Calculated properties

ScBa2BiO6 [P4/mmm] by RPBE -> ΔEf -2.26 eV per atom